DFT results

## monoclinic Fe4PdPtNi10 (P2/m)
GGA-PBEsol results
density of states within about 0.4 eV of the Fermi level: 0.895 states/eV per atom
spin polarisation near the Fermi level: -61.66 %
largest spin moment on one atom: 2.924 μB
energy of mixing from Fe2PdNi5 and Fe2PtNi5 in the Pbam structure: 0.134 meV/atom

## hexagonal TiFe6Sn6 (P6/mmm), neutral vacancy on the iron sublattice, 39 atoms/cell
r2SCAN+rVV10 results
remark: not the ground state
density of states within about 0.4 eV of the Fermi level: 0.474 states/eV per atom
spin polarisation near the Fermi level: -23.96 %
net spin moment of the cell: 43.62 μB
largest spin moment on one atom: 2.795 μB

## tetragonal Hf2Pt12AlGa (I4/mmm)
rev-vdW-DF2 results
density of states within about 0.4 eV of the Fermi level: 0.485 states/eV per atom

## monoclinic Hf2ZrTaS8 (C2/m), neutral zirconium on the hafnium site, 36 atoms/cell
rVV10 results
density of states within about 0.4 eV of the Fermi level: 0.322 states/eV per atom

## tetragonal Ti2NbRh3 (P4/mmm), neutral vacancy on the rhodium sublattice (14-fold site), 24 atoms/cell
r2SCAN+SOC results
density of states within about 0.4 eV of the Fermi level: 0.759 states/eV per atom

## hexagonal close-packed titanium, substitutional gallium atom, doped with 5.56% gallium
LAK results
density of states within about 0.4 eV of the Fermi level: 1.050 states/eV per atom

## rhombohedral TaRhCuNi3 (R3m)
rMS-RPBEl results
density of states within about 0.4 eV of the Fermi level: 0.937 states/eV per atom
energy of mixing from TaRhNi4 and TaRhCu4 in the F-43m structure: 11.75 meV/atom

## orthorhombic Hf3Co3Ga (Cmcm), neutral vacancy on the hafnium sublattice (6-fold site), 42 atoms/cell
r²SCAN results
density of states within about 0.4 eV of the Fermi level: 0.758 states/eV per atom

## monoclinic PtSTe (C2/m), neutral platinum on the tellurium site, 36 atoms/cell
r²SCAN results
density of states within about 0.4 eV of the Fermi level: 0.236 states/eV per atom

## tetragonal Hf2ZrAgN (P4/mmm), neutral interstitial boron atom, 30 atoms/cell
vdW-DF2 results
density of states within about 0.4 eV of the Fermi level: 0.535 states/eV per atom

## triclinic Ge3Si5C6 (P1), nitrogen substitutional on carbon (site 6 of 6), substituted fraction x = 1/12
mBEEF results
density of states within about 0.4 eV of the Fermi level: 0.087 states/eV per atom

## trigonal Ta2N (ditantalum nitride) (P-31m), barium substitutional on tantalum, substituted fraction x = 1/18
rev-vdW-DF2 results
density of states within about 0.4 eV of the Fermi level: 0.364 states/eV per atom

## tetragonal BaSrLa2Ti4O12 (I4/mmm)
r²SCAN results
density of states within about 0.4 eV of the Fermi level: 0.277 states/eV per atom
energy of mixing from BaLaTi2O6 and SrLaTi2O6 in the P4/mmm structure: 1.823 meV/atom

## ScPd2AgGa2 (P-3m1), neutral Pd-on-Ga antisite, 36-atom cell
mBEEF results
density of states within about 0.4 eV of the Fermi level: 0.403 states/eV per atom

## hexagonal Ta2Ni3Zn (P63/mmc), tungsten substitutional on tantalum, substituted fraction x = 1/12
optB88-vdW results
density of states within about 0.4 eV of the Fermi level: 1.081 states/eV per atom

## Cu4Sn3Bi (Pmm2)
HSE results
density of states within about 0.4 eV of the Fermi level: 0.314 states/eV per atom